{"formula": "YLuSi2O7", "sg": "C2, #5", "xc": "DFT (PBE)", "calculated smallest direct gap [eV]": 5.029}